Computed values

[LAK on r²SCAN geometries] a-Ga-Zn-O (cation ratio Ga:Zn = 1:1), Ga atom (with a share of the trapped electrons; neighbours O at 1.87, 1.89 and 2.07 Å; nearest metal Ga at 2.54 Å; 4.54 Å from the defect) at interstitial H (charge -1; as a hydroxyl; nearest metals Ga at 2.4 Å, Ga at 2.6 Å, Zn at 2.7 Å, Ga at 2.8 Å and Ga at 2.8 Å) (remark: such values missed their lab check; a learned potential made the glass; metals trap two of the electrons): ⁷¹Ga quadrupole coupling C_Q (eQV_zz/h) = 27.1 MHz, EFG tensor asymmetry = 0.78